Calculated properties

Calculations on Sn-doped 3C-SiC (F-43m, 7.6×10²⁰ cm⁻³, 1.56% of C sites substituted) (periodic array of neutral dopants, at the undoped r2SCAN lattice, no spin-orbit coupling) with DFT (r2SCAN) (remark: not checked against measurements) yield a calculated mean energy of the lowest impurity band in the gap (above the valence band edge) of 0.67 eV, a calculated bottom of the lowest impurity band in the gap (above the valence band edge) of 0.48 eV, a calculated top of the lowest impurity band in the gap (above the valence band edge) of 1.16 eV, a filling of the lowest impurity band in the gap of 100 %, a share on Sn of the lowest impurity band in the gap of 34 % and a share on Sn's neighbors of the lowest impurity band in the gap of 21 %. Calculations on 3.0×10²¹ cm⁻³ Ge-doped SiC (polytype 4H, P63mc, C-site dopant fraction 6.25%) (periodic array of neutral dopants, site beside 4 Si (hexagonal), at the undoped r2SCAN lattice, site symmetry 3m, no spin-orbit coupling) with TASK on r2SCAN geometries (remark: not checked against measurements; another form is close in energy, and other methods may prefer it; the valence band edge is ill-defined) yield a calculated mean energy of the lowest impurity band in the gap (above the valence band edge) of 0.21 eV, a calculated bottom of the lowest impurity band in the gap (above the valence band edge) of -0.22 eV, a calculated top of the lowest impurity band in the gap (above the valence band edge) of 1.60 eV, a filling of the lowest impurity band in the gap of 100 %, a share on Ge of the lowest impurity band in the gap of 30 % and a share on Ge's neighbors of the lowest impurity band in the gap of 21 %. Calculations on R3m InGaZnO₄ with 6.25% of the O atoms replaced by Se (3.1×10²¹ cm⁻³) (crystal with Ga and Zn in separate layers, periodic array of neutral dopants, site beside 1 Ga and 3 Zn, at the undoped r2SCAN lattice, site symmetry 3m, no spin-orbit coupling) with LAK on r2SCAN geometries (remark: not checked against measurements; another form is close in energy, and other methods may prefer it; the valence band edge is ill-defined) yield a calculated mean energy of the lowest impurity band in the gap (above the valence band edge) of 0.16 eV, a calculated bottom of the lowest impurity band in the gap (above the valence band edge) of 0.01 eV, a calculated top of the lowest impurity band in the gap (above the valence band edge) of 0.65 eV, a filling of the lowest impurity band in the gap of 100 %, a share on Se of the lowest impurity band in the gap of 30 % and a share on Se's neighbors of the lowest impurity band in the gap of 19 %. With LAK on r2SCAN geometries, we obtain for Bi-doped 3C-SiC (F-43m) with 6.25% of the C sites substituted (3.0×10²¹ cm⁻³) (periodic array of neutral dopants, at the undoped r2SCAN lattice, no spin-orbit coupling) (remark: not checked against measurements; the valence band edge is ill-defined) a calculated mean energy of the lowest impurity band in the gap (above the valence band edge) of 0.08 eV, a calculated bottom of the lowest impurity band in the gap (above the valence band edge) of -0.18 eV, a calculated top of the lowest impurity band in the gap (above the valence band edge) of 0.65 eV, a filling of the lowest impurity band in the gap of 100 %, a share on Bi of the lowest impurity band in the gap of 34 % and a share on Bi's neighbors of the lowest impurity band in the gap of 19 %. Calculations on 3.0×10²¹ cm⁻³ Sn-doped SiC (polytype 4H, P63mc, C-site dopant fraction 6.25%) (periodic array of neutral dopants, site beside 4 Si (hexagonal), at the undoped r2SCAN lattice, site symmetry 3m, no spin-orbit coupling) with TASK on r2SCAN geometries (remark: not checked against measurements; another form is close in energy, and other methods may prefer it; the doped cell is a semimetal) yield a calculated mean energy of the lowest impurity band in the gap (above the valence band edge) of 1.20 eV, a calculated bottom of the lowest impurity band in the gap (above the valence band edge) of 0.78 eV, a calculated top of the lowest impurity band in the gap (above the valence band edge) of 1.66 eV, a filling of the lowest impurity band in the gap of 100 %, a share on Sn of the lowest impurity band in the gap of 34 % and a share on Sn's neighbors of the lowest impurity band in the gap of 21 %. With DFT (r2SCAN), we obtain for β-Ga2O3 (C2/m) with Se on 2.78% of the O sites (1.6×10²¹ cm⁻³) (periodic array of neutral dopants, site beside 3 Ga (1 of them tetrahedral), at the undoped r2SCAN lattice, no spin-orbit coupling) (remark: not checked against measurements) a calculated mean energy of the lowest impurity band in the gap (above the valence band edge) of 0.34 eV, a calculated bottom of the lowest impurity band in the gap (above the valence band edge) of 0.10 eV, a calculated top of the lowest impurity band in the gap (above the valence band edge) of 0.62 eV, a filling of the lowest impurity band in the gap of 100 %, a share on Se of the lowest impurity band in the gap of 25 % and a share on Se's neighbors of the lowest impurity band in the gap of 10 %. With TASK on r2SCAN geometries, we obtain for 3.0×10²¹ cm⁻³ As-doped SiC (polytype 4H, P63mc, C-site dopant fraction 6.25%) (periodic array of neutral dopants, site beside 4 Si (hexagonal), at the undoped r2SCAN lattice, site symmetry 3m, no spin-orbit coupling) (remark: not checked against measurements; another form is close in energy, and other methods may prefer it; its carriers are neither clearly free nor bound; the valence band edge is ill-defined) a calculated mean energy of the lowest impurity band in the gap (above the valence band edge) of 0.09 eV, a calculated bottom of the lowest impurity band in the gap (above the valence band edge) of -0.69 eV, a calculated top of the lowest impurity band in the gap (above the valence band edge) of 0.76 eV, a filling of the lowest impurity band in the gap of 100 %, a share on As of the lowest impurity band in the gap of 29 % and a share on As's neighbors of the lowest impurity band in the gap of 19 %. Calculations on ZnO (P63mc) with Se on 6.25% of the O sites (2.6×10²¹ cm⁻³) (periodic array of neutral dopants, at the undoped r2SCAN lattice, no spin-orbit coupling) with TASK on r2SCAN geometries (remark: not checked against measurements; the valence band edge is ill-defined) yield a calculated mean energy of the lowest impurity band in the gap (above the valence band edge) of 0.06 eV, a calculated bottom of the lowest impurity band in the gap (above the valence band edge) of -0.13 eV, a calculated top of the lowest impurity band in the gap (above the valence band edge) of 0.64 eV, a filling of the lowest impurity band in the gap of 100 %, a share on Se of the lowest impurity band in the gap of 25 % and a share on Se's neighbors of the lowest impurity band in the gap of 22 %.